Simulation summary

DFT-HSE06 run on ullmannite-type IrSbS, temperature: 300 finished: maximum directional lattice thermal conductivity κ_lat at T = 300 K (BTE with HSE06 force constants) = 30.51 W/(m K), orientation-averaged phonon thermal conductivity at 300 K excluding phonon-isotope scattering (BTE with the HSE06 hybrid functional) = 31.10 W/(m K), fractional four-phonon scattering rate Γ4/Γ_tot of heat-carrying phonons at 300 K from the HSE06 Boltzmann transport equation (BTE) = 3.1 %, phonon mean free path at 50% cumulative lattice thermal conductivity at 300 K (BTE, HSE06) = 179.9 nm, lattice thermal conductivity κa at 300 K (Boltzmann transport, HSE06 hybrid functional) = 30.51 W/(m K), bb component of the lattice thermal conductivity tensor at 300 K (BTE with HSE06 force constants) = 30.51 W/(m K)
DFT-HSE06 run on Al4 O12 Si3 [I-42d], temperature: 300 finished: maximum directional lattice thermal conductivity κ_lat at T = 300 K (BTE with HSE06 force constants) = 23.15 W/(m K), orientation-averaged phonon thermal conductivity at 300 K excluding phonon-isotope scattering (BTE with the HSE06 hybrid functional) = 20.70 W/(m K), fractional four-phonon scattering rate Γ4/Γ_tot of heat-carrying phonons at 300 K from the HSE06 Boltzmann transport equation (BTE) = 1.6 %, phonon mean free path at 50% cumulative lattice thermal conductivity at 300 K (BTE, HSE06) = 86.4 nm, lattice thermal conductivity κa at 300 K (Boltzmann transport, HSE06 hybrid functional) = 23.15 W/(m K), bb component of the lattice thermal conductivity tensor at 300 K (BTE with HSE06 force constants) = 23.15 W/(m K)
DFT-HSE06 run on B16 La3 W4 Y1 [Pm], temperature: 300 finished: maximum directional lattice thermal conductivity κ_lat at T = 300 K (BTE with HSE06 force constants) = 50.59 W/(m K), orientation-averaged phonon thermal conductivity at 300 K excluding phonon-isotope scattering (BTE with the HSE06 hybrid functional) = 36.96 W/(m K), fractional four-phonon scattering rate Γ4/Γ_tot of heat-carrying phonons at 300 K from the HSE06 Boltzmann transport equation (BTE) = 1.6 %, phonon mean free path at 50% cumulative lattice thermal conductivity at 300 K (BTE, HSE06) = 220.4 nm, lattice thermal conductivity κa at 300 K (Boltzmann transport, HSE06 hybrid functional) = 31.09 W/(m K), bb component of the lattice thermal conductivity tensor at 300 K (BTE with HSE06 force constants) = 50.59 W/(m K)
DFT-HSE06 run on wurtzite AlP [P63mc], temperature: 300 finished: maximum directional lattice thermal conductivity κ_lat at T = 300 K (BTE with HSE06 force constants) = 95.71 W/(m K), orientation-averaged phonon thermal conductivity at 300 K excluding phonon-isotope scattering (BTE with the HSE06 hybrid functional) = 93.42 W/(m K), fractional four-phonon scattering rate Γ4/Γ_tot of heat-carrying phonons at 300 K from the HSE06 Boltzmann transport equation (BTE) = 8.7 %, phonon mean free path at 50% cumulative lattice thermal conductivity at 300 K (BTE, HSE06) = 207.4 nm, lattice thermal conductivity κa at 300 K (Boltzmann transport, HSE06 hybrid functional) = 95.71 W/(m K), bb component of the lattice thermal conductivity tensor at 300 K (BTE with HSE06 force constants) = 95.71 W/(m K); vs experiment: AlP (F-43m): thermal conductivity = 0.9 W/(cm K) (300 K)